At the PET-OMat-S (machine-learned potential) level, Mg2STe [Pmn21, no. 31] (P = 1.5 GPa) shows a wavenumber of the lowest-lying optical phonon at the Brillouin zone centre (negative if imaginary) of 42.90 1/cm. At the HISS level, CePdBi [P63/mmc, no. 194] shows a net spin moment of 0.34 μB/atom. At the DFT-PBEsol level, CoPt3 [Pm-3m, no. 221] (under biaxial strain of -1.5% in the (001) plane) shows a N(E) within ~0.2 eV of EF of 1.345 states/eV per atom, an average electron speed at the Fermi level of 3.281 10⁵ m/s, a spin polarization near EF of -38.72 %, a maximum local spin moment of 1.915 μB, a strain energy of 7.183 meV atom⁻¹ and a mean in-plane stress (negative in compression) of -5.620 GPa. As measured, unstrained CoPt3 (L1_2 ordered, Pm-3m) has an ordered moment of 1.64 μB (for Co, bulk, chemically ordered, polarized neutron scattering). According to DFT-r2SCAN, SrAlGaGe2 [I-4m2] (remark: doubtful: it relaxed to a cell whose proportions differ from the given one's by over 8%) has an E_f of -0.35 eV atom⁻¹. According to DFT-HSE06, PbGe7 [Pmm2, no. 25] has an average volume per atom of 24.9 Å3/atom. According to TM, SrBe2PAs [I4mm, no. 107] has a CBM effective mass of 0.61 m0. At the DFT-PBEsol level, HfPtPd2 [P4/mmm, no. 123] shows a ρ0λ averaged over transport directions of 58.42 10⁻¹⁶ Ω m², a ρλ perpendicular to the c-axis of 58.26 10⁻¹⁶ Ω m², a c-axis resistivity scaling figure of merit (ρ0λ) of 58.73 10⁻¹⁶ Ω m², an isotropic Poisson ratio (VRH) of 0.298, a longitudinal acoustic velocity (polycrystalline average) of 4.802 km/s and a polycrystalline shear wave velocity of 2.577 km/s. At the MS0 level, TaAu [P4/mmm, no. 123] shows a calculated energy gap of 0.00 eV. At the SevenNet-0 (machine-learned potential) level, AgCuAl [P-6m2, no. 187] shows an average volume per atom of 15.1 Å3/atom. At the PBEsol on HSE06 bands + spin-orbit coupling level, InGa2P2As [I-4m2, no. 119] (P = 6 GPa) shows a directionally averaged electron mobility at 300 K of 717.8 cm²/(V s), a μe,ab (300 K) of 893.1 cm²/(V s), a 300 K electron mobility along the crystallographic c-axis of 367.2 cm²/(V s), an isotropically averaged hole mobility (T = 300 K) of 455.8 cm²/(V s), a μh,ab (300 K) of 493.5 cm²/(V s) and a hole mobility parallel to c at T = 300 K of 380.4 cm²/(V s). At the r²SCAN+D3(BJ) level, Mg2Cd3Te5 [I-4m2] shows an E_f of -0.73 eV atom⁻¹. At the PET-OMat-S (machine-learned potential) level, RbK3Na2As2 [P3m1, no. 156] (-3% uniaxial strain parallel to [11-20]) shows a wavenumber of the lowest-lying optical phonon at the Brillouin zone centre (negative if imaginary) of 46.99 1/cm.